the gas-phase reaction [ZnFCl]2 → 2 ZnFCl was studied in a collision-limit estimate on PBE0-D3(BJ) (remark: not checked against measurements), where its upper bound on log10(k∞/s⁻¹) at 200 °C equals 3.4, its upper bound on log10(k∞/s⁻¹) at 300 °C equals 5.8 and its upper bound on log10(k∞/s⁻¹) at 400 °C equals 7.6.

the gas-phase reaction Ga(CF3)Cl2 → Ga(CF3)Cl + Cl was studied in a collision-limit estimate on CCSD(T)//PBE0-D3(BJ) (remark: not checked against measurements), where its upper bound on log10(k∞/s⁻¹) at 200 °C equals -28.8, its upper bound on log10(k∞/s⁻¹) at 300 °C equals -20.8 and its upper bound on log10(k∞/s⁻¹) at 400 °C equals -15.3.

the gas-phase reaction Y(hfac)3 → Y(hfac)2 + hfac (hfac: hexafluoroacetylacetonato) was studied in a collision-limit estimate on ωB97M(2)//PBE0-D3(BJ) (remark: not checked against measurements), where its upper bound on log10(k∞/s⁻¹) at 200 °C equals -34.0, its upper bound on log10(k∞/s⁻¹) at 300 °C equals -24.3 and its upper bound on log10(k∞/s⁻¹) at 400 °C equals -17.5.

the gas-phase reaction CoCl2(C2H4) → CoCl2 + C2H4 was studied in a collision-limit estimate on PBE0-D3(BJ) (remark: not checked against measurements), where its upper bound on log10(k∞/s⁻¹) at 200 °C equals 9.8, its upper bound on log10(k∞/s⁻¹) at 300 °C equals 10.9 and its upper bound on log10(k∞/s⁻¹) at 400 °C equals 11.6.

the gas-phase reaction ScCp2Cl → ScCp2 + Cl was studied in a collision-limit estimate on r2SCAN-D4//PBE0-D3(BJ) (remark: not checked against measurements), where its upper bound on log10(k∞/s⁻¹) at 200 °C equals -37.0, its upper bound on log10(k∞/s⁻¹) at 300 °C equals -27.6 and its upper bound on log10(k∞/s⁻¹) at 400 °C equals -21.0.

Within a collision-limit estimate on PBE0-D3(BJ), the gas-phase reaction WCl5(NHMe) → WCl5 + NHMe (remark: not checked against measurements; spin-orbit coupling is treated only roughly) is found to have an upper bound on log10(k∞/s⁻¹) at 200 °C of -4.6, an upper bound on log10(k∞/s⁻¹) at 300 °C of -0.6 and an upper bound on log10(k∞/s⁻¹) at 400 °C of 2.2.

Within a collision-limit estimate on CCSD(T)//PBE0-D3(BJ), the gas-phase reaction TeMe → Te + Me (remark: not checked against measurements; spin-orbit coupling is treated only roughly) is found to have an upper bound on log10(k∞/s⁻¹) at 200 °C of -8.7, an upper bound on log10(k∞/s⁻¹) at 300 °C of -4.4 and an upper bound on log10(k∞/s⁻¹) at 400 °C of -1.4.

the gas-phase reaction TaCl4(NH2) → TaCl4 + NH2 was studied in a collision-limit estimate on PBE0-D3(BJ) (remark: not checked against measurements), where its upper bound on log10(k∞/s⁻¹) at 200 °C equals -19.4, its upper bound on log10(k∞/s⁻¹) at 300 °C equals -12.8 and its upper bound on log10(k∞/s⁻¹) at 400 °C equals -8.2.

the gas-phase reaction SeH2 → SeH + H was studied in a collision-limit estimate on PBE0-D3(BJ) (remark: not checked against measurements), where its upper bound on log10(k∞/s⁻¹) at 200 °C equals -19.4, its upper bound on log10(k∞/s⁻¹) at 300 °C equals -13.2 and its upper bound on log10(k∞/s⁻¹) at 400 °C equals -8.9.

Within a collision-limit estimate on PBE0-D3(BJ), the gas-phase reaction Hf(OMe)4(NH2Me) → Hf(OMe)4 + MeNH2 (remark: not checked against measurements) is found to have an upper bound on log10(k∞/s⁻¹) at 200 °C of 10.2, an upper bound on log10(k∞/s⁻¹) at 300 °C of 11.4 and an upper bound on log10(k∞/s⁻¹) at 400 °C of 12.2.

the gas-phase reaction PbEt4 → PbEt3 + Et was studied in a collision-limit estimate on ωB97M-V//PBE0-D3(BJ) (remark: not checked against measurements), where its upper bound on log10(k∞/s⁻¹) at 200 °C equals -4.6, its upper bound on log10(k∞/s⁻¹) at 300 °C equals -0.3 and its upper bound on log10(k∞/s⁻¹) at 400 °C equals 2.6.

Within a collision-limit estimate on ωB97M(2)//PBE0-D3(BJ), the gas-phase reaction BMe2(vinyl) → BMe2 + vinyl (remark: not checked against measurements) is found to have an upper bound on log10(k∞/s⁻¹) at 200 °C of -33.7, an upper bound on log10(k∞/s⁻¹) at 300 °C of -24.4 and an upper bound on log10(k∞/s⁻¹) at 400 °C of -17.8.

the gas-phase reaction AsH2(tBu) → AsH(tBu) + H was studied in a collision-limit estimate on PBE0-D3(BJ) (remark: not checked against measurements), where its upper bound on log10(k∞/s⁻¹) at 200 °C equals -16.1, its upper bound on log10(k∞/s⁻¹) at 300 °C equals -10.4 and its upper bound on log10(k∞/s⁻¹) at 400 °C equals -6.3.

the gas-phase reaction YCp2(NH2) → YCp2 + NH2 was studied in a collision-limit estimate on ωB97M(2)//PBE0-D3(BJ) (remark: not checked against measurements), where its upper bound on log10(k∞/s⁻¹) at 200 °C equals -27.5, its upper bound on log10(k∞/s⁻¹) at 300 °C equals -19.5 and its upper bound on log10(k∞/s⁻¹) at 400 °C equals -13.9.

Within a collision-limit estimate on ωB97M(2)//PBE0-D3(BJ), the gas-phase reaction AlMe2Cl(CO) → AlMe2Cl + CO (remark: not checked against measurements; at the collision or kT/h limit) is found to have an upper bound on log10(k∞/s⁻¹) at 200 °C of 13.0.

Within a collision-limit estimate on PBE0-D3(BJ), the gas-phase reaction BH3(thf) → BH3 + THF (thf: tetrahydrofuran) (remark: not checked against measurements) is found to have an upper bound on log10(k∞/s⁻¹) at 200 °C of 7.6, an upper bound on log10(k∞/s⁻¹) at 300 °C of 9.3 and an upper bound on log10(k∞/s⁻¹) at 400 °C of 10.6.

the gas-phase reaction As(NH2)3 → As(NH2)2 + NH2 was studied in a collision-limit estimate on CCSD(T)//PBE0-D3(BJ) (remark: not checked against measurements), where its upper bound on log10(k∞/s⁻¹) at 200 °C equals -13.6, its upper bound on log10(k∞/s⁻¹) at 300 °C equals -8.0 and its upper bound on log10(k∞/s⁻¹) at 400 °C equals -4.0.

Within a collision-limit estimate on r2SCAN-D4//PBE0-D3(BJ), the gas-phase reaction AlH2(NHtBu) → AlH2 + NHtBu (remark: not checked against measurements) is found to have an upper bound on log10(k∞/s⁻¹) at 200 °C of -25.2, an upper bound on log10(k∞/s⁻¹) at 300 °C of -17.5 and an upper bound on log10(k∞/s⁻¹) at 400 °C of -12.1.

Within a collision-limit estimate on ωB97M(2)//PBE0-D3(BJ), the gas-phase reaction [Mg(NiPr2)2]2 → 2 Mg(NiPr2)2 (remark: not checked against measurements) is found to have an upper bound on log10(k∞/s⁻¹) at 200 °C of 2.9, an upper bound on log10(k∞/s⁻¹) at 300 °C of 6.2 and an upper bound on log10(k∞/s⁻¹) at 400 °C of 8.4.

the gas-phase reaction Ti(MeCp)Me3 → Ti(MeCp)Me2 + Me was studied in a collision-limit estimate on r2SCAN-D4//PBE0-D3(BJ) (remark: not checked against measurements), where its upper bound on log10(k∞/s⁻¹) at 200 °C equals -7.1, its upper bound on log10(k∞/s⁻¹) at 300 °C equals -2.6 and its upper bound on log10(k∞/s⁻¹) at 400 °C equals 0.5.

the gas-phase reaction ZnI → Zn + I was studied in a collision-limit estimate on CCSD(T)//PBE0-D3(BJ) (remark: not checked against measurements), where its upper bound on log10(k∞/s⁻¹) at 200 °C equals 3.0, its upper bound on log10(k∞/s⁻¹) at 300 °C equals 4.9 and its upper bound on log10(k∞/s⁻¹) at 400 °C equals 6.2.

Within a collision-limit estimate on ωB97M-V//PBE0-D3(BJ), the gas-phase reaction SiCl3(NHMe) → SiCl3 + NHMe (remark: not checked against measurements) is found to have an upper bound on log10(k∞/s⁻¹) at 200 °C of -29.4, an upper bound on log10(k∞/s⁻¹) at 300 °C of -21.0 and an upper bound on log10(k∞/s⁻¹) at 400 °C of -15.1.

the gas-phase reaction Cr(iPr-amd)3 → Cr(iPr-amd)2 + iPr-amd (iPr-amd: N,N'-diisopropylacetamidinato) was studied in a collision-limit estimate on ωB97M(2)//PBE0-D3(BJ) (remark: not checked against measurements), where its upper bound on log10(k∞/s⁻¹) at 200 °C equals -12.2, its upper bound on log10(k∞/s⁻¹) at 300 °C equals -6.1 and its upper bound on log10(k∞/s⁻¹) at 400 °C equals -1.9.

Within a collision-limit estimate on ωB97M-V//PBE0-D3(BJ), the gas-phase reaction Mo(iPr)F5 → MoF5 + iPr (remark: not checked against measurements) is found to have an upper bound on log10(k∞/s⁻¹) at 200 °C of 9.5, an upper bound on log10(k∞/s⁻¹) at 300 °C of 11.4 and an upper bound on log10(k∞/s⁻¹) at 400 °C of 12.6.

the gas-phase reaction PCl2(NEt2) → PCl2 + NEt2 was studied in a collision-limit estimate on ωB97M-V//PBE0-D3(BJ) (remark: not checked against measurements), where its upper bound on log10(k∞/s⁻¹) at 200 °C equals -13.9, its upper bound on log10(k∞/s⁻¹) at 300 °C equals -8.0 and its upper bound on log10(k∞/s⁻¹) at 400 °C equals -3.9.

the gas-phase reaction Ni(MeCp)(allyl) → Ni(MeCp) + allyl was studied in a collision-limit estimate on ωB97M(2)//PBE0-D3(BJ) (remark: not checked against measurements; far from the other functionals), where its upper bound on log10(k∞/s⁻¹) at 200 °C equals -26.4, its upper bound on log10(k∞/s⁻¹) at 300 °C equals -18.3 and its upper bound on log10(k∞/s⁻¹) at 400 °C equals -12.6.

the gas-phase reaction SeMePh → SeMe + Ph was studied in a collision-limit estimate on PBE0-D3(BJ) (remark: not checked against measurements), where its upper bound on log10(k∞/s⁻¹) at 200 °C equals -15.1, its upper bound on log10(k∞/s⁻¹) at 300 °C equals -9.2 and its upper bound on log10(k∞/s⁻¹) at 400 °C equals -5.1.

the gas-phase reaction Ru(C6H6)(dmbd) → Ru(dmbd) + C6H6 (dmbd: 2,3-dimethylbutadiene) was studied in a collision-limit estimate on ωB97M-V//PBE0-D3(BJ) (remark: not checked against measurements; unsure, as CCSD(T) disagrees), where its upper bound on log10(k∞/s⁻¹) at 200 °C equals -13.4, its upper bound on log10(k∞/s⁻¹) at 300 °C equals -7.8 and its upper bound on log10(k∞/s⁻¹) at 400 °C equals -3.8.

the gas-phase reaction InH2Me → InHMe + H was studied in a collision-limit estimate on CCSD(T)//PBE0-D3(BJ) (remark: not checked against measurements), where its upper bound on log10(k∞/s⁻¹) at 200 °C equals -16.4, its upper bound on log10(k∞/s⁻¹) at 300 °C equals -10.6 and its upper bound on log10(k∞/s⁻¹) at 400 °C equals -6.6.

the gas-phase reaction Hf(MeCp)(OMe)3 → Hf(MeCp)(OMe)2 + OMe was studied in a collision-limit estimate on r2SCAN-D4//PBE0-D3(BJ) (remark: not checked against measurements), where its upper bound on log10(k∞/s⁻¹) at 200 °C equals -29.4, its upper bound on log10(k∞/s⁻¹) at 300 °C equals -20.8 and its upper bound on log10(k∞/s⁻¹) at 400 °C equals -14.8.

Within a collision-limit estimate on CCSD(T)//PBE0-D3(BJ), the gas-phase reaction InF3(PH3) → InF3 + PH3 (remark: not checked against measurements) is found to have an upper bound on log10(k∞/s⁻¹) at 200 °C of 7.6, an upper bound on log10(k∞/s⁻¹) at 300 °C of 9.2 and an upper bound on log10(k∞/s⁻¹) at 400 °C of 10.3.

Within a collision-limit estimate on PBE0-D3(BJ), the gas-phase reaction PdMe2(tmeda) → PdMe(tmeda) + Me (tmeda: tetramethylethylenediamine) (remark: not checked against measurements) is found to have an upper bound on log10(k∞/s⁻¹) at 200 °C of -8.2, an upper bound on log10(k∞/s⁻¹) at 300 °C of -3.4 and an upper bound on log10(k∞/s⁻¹) at 400 °C of 0.0.